Simulation summary

77.7SiO2·16MgO·6.4Y2O3 glass
functional: r2SCAN+rVV10
remark: a learned potential made the glass
clamped-ion relative permittivity: 2.48
static permittivity εs: 6.19

87SiO2·7.3Al2O3·5.6La2O3 glass
functional: r2SCAN+rVV10
remark: a learned potential made the glass; the cells have voids
amorphous limit of thermal conductivity (Cahill–Pohl) at 300 K: 1.0 W/(m·K)
Cahill-Pohl minimum thermal conductivity at high temperature: 1.1 W/(m·K)
longitudinal speed of sound: 5.55 km s⁻¹
S-wave velocity: 3.22 km s⁻¹

a-Si33.8Al3.8O40.6N21.8
functional: a learned potential
ρ: 2.623 g/cm3
atomic density: 78.722 atoms/nm³
average cation coordination number: 4.005

Si30C70 glass (ρ = 2.154 g/cm³)
functional: r2SCAN+rVV10
remark: a learned potential made the glass
harmonic phonon specific heat at 500 K: 1.08 J/(g K)
harmonic phonon specific heat at 600 K: 1.17 J/(g K)

Ge42Se58 glass
functional: r2SCAN+rVV10
remark: a learned potential made the glass
ρ: 4.53 g/cm3

47.9SnO2·24.5ZnO·21.3WO3·6.4In2O3 glass
functional: r2SCAN with HSE06's shift
remark: a learned potential made the glass
calculated Tauc gap: 3.287 eV
real part of the refractive index at 633 nm: 2.068

58.6SiO2·23ZrO2·13.6GeO2·4.7Al2O3 glass
functional: r²SCAN
remark: a learned potential made the glass
ε(0): 6.604

Hf0.7La0.3O0.74N0.74 glass
functional: r2SCAN+rVV10
remark: a learned potential made the glass; this method failed its lab check; its conductivities tend to be low
κAF(300 K): 0.758 W/(m·K)
thermal diffusivity at 300 K: 0.338 mm²/s

49.3La2O3·32.8HfO2·17.9BaO glass
functional: r2SCAN with HSE06's shift
remark: a learned potential made the glass
calculated Tauc gap: 4.876 eV
real part of the refractive index at 633 nm: 2.032

amorphous Ge25S75
functional: r2SCAN+rVV10
remark: a learned potential made the glass; this method failed its lab check; its conductivities tend to be low
thermal conductivity at 100 K from Allen-Feldman theory: 0.142 W/(m·K)
thermal conductivity at 150 K from Allen-Feldman theory: 0.159 W/(m·K)
thermal conductivity at 200 K from Allen-Feldman theory: 0.169 W/(m·K)
thermal conductivity at 250 K from Allen-Feldman theory: 0.175 W/(m·K)
thermal conductivity at 400 K from Allen-Feldman theory: 0.182 W/(m·K)
thermal conductivity at 500 K from Allen-Feldman theory: 0.184 W/(m·K)

amorphous Ge34Sb23Te22Se21
functional: r²SCAN
remark: a learned potential made the glass
ε(0): 27.882

70.1SnO2·29.9In2O3 glass
functional: r2SCAN+rVV10
remark: a learned potential made the glass
harmonic phonon specific heat at 500 K: 0.428 J/(g K)
harmonic phonon specific heat at 600 K: 0.441 J/(g K)

Sb30Se70 glass
functional: r2SCAN+rVV10
remark: a learned potential made the glass
harmonic phonon specific heat at 500 K: 0.268 J/(g K)
harmonic phonon specific heat at 600 K: 0.269 J/(g K)

glassy W60Zr24B16
functional: r²SCAN
remark: a learned potential made the glass
ρ (Kubo-Greenwood, 300 K): 166 micro-ohm cm

amorphous Sb24Ge23In15Te38
functional: r2SCAN+rVV10
remark: a learned potential made the glass
ρ: 5.87 g/cm3

Al0.58Si0.42O1.1N0.407 glass
functional: a learned potential
ρ: 2.809 g/cm3
atomic density: 83.570 atoms/nm³
average cation coordination number: 4.185